[transition-state theory on ωB97M-V//PBE0-D3(BJ)] gas-phase reaction InH2(SiH3) → InH + SiH4 (remark: not checked against measurements): log10(k∞/s⁻¹) at 200 °C = -4.0, log10(k∞/s⁻¹) at 300 °C = -1.1, log10(k∞/s⁻¹) at 400 °C = 0.9